Calculated properties

compound  space group  system  functional  remark  result
trigonal ditantalum nitride  P-3m1  F randomly substituted for N, 36% of N sites, equivalent to 12.1 per 100 total lattice sites  PBEsol  the lattice partly rebuilt itself on relaxing; a cell changed shape, which a film might not allow  volumetric mass density 15.1 g/cm³; volume dilatation referred to a perfect lattice of as many sites (uncertain by no less than 0.5 percentage points) 4.8 %
reaction 1/3 [CuI]3(g) → Cu(s) + 1/2 I2(g)  -  -  CCSD(T) with measured sublimation enthalpies  -  ΔH_298K for the reaction 0.59 eV
SiO$_2$/Si$_{0.5}$Ge$_{0.5}$(001) stack with the Si$_{0.5}$Ge$_{0.5}$ coherently strained to silicon  -  O atom (bonded to 2 Si at 1.60 to 1.63 Å with an angle of 143°; 2.6 Å from the defect's centre; 1.3 Å into the Si0.5Ge0.5 from the interface) at interstitial H (charge +1; 1.8 Å into the Si0.5Ge0.5 from the interface) in a stack  r²SCAN ΔSCF on HSE06 geometries  atoms' shifts narrowly missed their lab check; one small model of the interface; the alloy is an ordered stand-in; includes a wider rearrangement of the stack; includes this model's interface dipole  O 1s binding energy shift relative to the average inside the defect-free amorphous SiO$_2$ -0.81 eV
the reaction TaI5* + H* → TaI4* + HI* on Si-terminated TaSi2(10-12) precovered with 13.8 H per nm²  -  1.53 nm² cell  rev-vdW-DF2  this method missed its lab check on clean surfaces' barriers; the surface itself rearranges; the layer rearranges into a higher form than its reference, and a lower one may exist; only an estimate, as no saddle converged  activation barrier from reactants adsorbed at infinite separation 1.88 eV
the reaction CH2CCHCCH* → CH2CCH* + CHC* on Al-terminated NiAl(100)  -  -  rev-vdW-DF2  not checked against measurements  energy change of the surface reaction, each species adsorbed on its own -0.18 eV
surface reaction WCl$_5$_ad → WCl$_4$_ad + Cl_ad on Si-terminated WSi$_2$(112) (tetragonal phase) in the presence of 7.2 coadsorbed H per nm²  -  surface cell area 1.24 nm²  optB88-vdW//rev-vdW-DF2  the same calculation in rev-vdW-DF2 missed its lab check on clean surfaces' barriers; the layer rearranges into a higher form than its reference, and a lower one may exist; the surface itself rearranges  intrinsic activation energy of the surface step, from the adsorbed reactant 0.44 eV
Hf-doped Zn$_2$SnO$_4$ (P$_{4122}$) with 6.25% of the Sn sites substituted (7.7×10²⁰ cm⁻³)  -  periodic dopants in the neutral charge state, lattice vectors of the r2SCAN-relaxed undoped host, spin-orbit effects omitted  TASK on r²SCAN geometries  not checked against measurements  impurity scattering potential for electrons (rms matrix element times cell volume) at q = 0.63 Å⁻¹ and 1.11 eV from the conduction band edge 59 eV Å³
clean Ru(0001)  -  C atom (bonded to H, 2 C and Hf, and to Ru of the surface) of intact adsorbed HfCp2Cl2, coverage 0.99 × 10¹⁴ cm⁻²  r²SCAN ΔSCF on r²SCAN+rVV10 geometries  not checked against measurements; partly dissociated, with a bond stretched by over 18%  core-level C 1s binding-energy shift (relative to C bonded to H, 2 C and Hf in gaseous HfCp2Cl2, after adding the adsorbate-free surface's work function) -1.15 eV
monoclinic hafnia  -  point defect W$_\text{i}$, charge +4, atom: O with 1 W at 2.17 Å, 3 Hf at 2.19 to 2.25 Å and 3 O at 2.41 to 2.63 Å, 2.2 Å from the defect  PBEsol ΔSCF on r²SCAN geometries  such values missed their lab check; the ground state's spin is unsure  ΔE$_B$(O 1s) relative to the same site in the perfect lattice 1.19 eV; O 1s BE shift referenced to the mean over O sites in the pristine host 1.43 eV
Sn_In-F complex near the a-HfO$_2$/a-In$_2$O$_3$ interface  -  6.6 Å into the a-In$_2$O$_3$ from interface 1  r2SCAN  one site in one model; the passivant doesn't stay bonded at the defect; includes a wider rearrangement of the stack; not checked against measurements  passivation reaction energy at the midgap Fermi level of amorphous In$_2$O$_3$, chemical potential set by F$_2$ molecules (negative if exothermic) -2.08 eV; DFT reaction energy of HF passivation with 1/2 H$_2$ by-product, E$_F$ at mid-gap in amorphous In$_2$O$_3$ (negative values exothermic) 0.73 eV
the reaction H2* → 2 H* on Al/Co-terminated CoAl(110) precovered with 7.7 Cl per nm²  -  0.91 nm² cell  rev-vdW-DF2  not checked against measurements; it may split as it lands  energy change of the surface reaction, each species adsorbed on its own -0.92 eV
SiH2I2 adsorbed on Ru/Si-terminated CsCl-type RuSi(110) precovered with 6.2 CO per nm²  -  0.97 nm² cell  optB88-vdW//rev-vdW-DF2  the same calculation in rev-vdW-DF2 missed its lab check on clean surfaces; it may split as it lands  adsorption energy E$_{ads}$ (negative = bound) -0.95 eV; adsorption energy difference from the bare surface (positive if weaker) 0.77 eV
SiH3SiH2 adsorbed on Si-terminated NbSi2(10-12) precovered with 9.1 Cl per nm²  -  1.53 nm² cell  RPBE//rev-vdW-DF2  the same calculation in rev-vdW-DF2 missed its lab check on clean surfaces; the surface itself rearranges; the layer rearranges into a higher form than its reference, and a lower one may exist; an adsorbed state may be short-lived; the layer has a lower arrangement that the search missed; the search may have missed a lower arrangement of the layer; may include a further rebuilding of the surface; the clean surface was searched harder than the layer  adsorption energy difference from the bare surface (positive if weaker) 1.54 eV
Si dangling bond, Si_3 backbonds, near the SiO$_2$/Si$_{0.75}$Ge$_{0.25}$(001) interface with Si$_{0.75}$Ge$_{0.25}$ pseudomorphic to Si  -  0.8 Å into the Si0.75Ge0.25 from interface 2, total charge 0, reaction: Si• + HF → Si-F + H  r2SCAN  one path at one site in one model; not checked against measurements  reaction energy for infinitely separated reactants and products 0.35 eV
near-interface Ga dangling bond (3 × N back bonds) with OH added, Si$_3$N$_4$ on polar Al$_{0.25}$Ga$_{0.75}$N faces  -  within Al$_{0.25}$Ga$_{0.75}$N at 0.6 Å from interface 1, formed by Si$_3$N$_4$ and the metal-polar (0001) surface of Al$_{0.25}$Ga$_{0.75}$N  HSE06  one site in one model; the passivant also bonds to other atoms; its depth differs with its charge  total spin magnetic moment (q = +1) 1 μB; largest Hirshfeld-projected spin on any one atom, an N atom, charge state +1 0.45 μB
cubic silicon  Fd-3m  Ar interstitial at the 90° Shockley partial dislocation, Burgers vector 1/6⟨112⟩, line along ⟨110⟩, glide plane (111), core structure: glide set, with the single-period reconstruction, one defect per 15.4 Å of line  r2SCAN  this method missed its lab check; the clean core has a lower form, which was corrected for  binding energy to the dislocation in charge state 0 (positive = attractive) 3.04 eV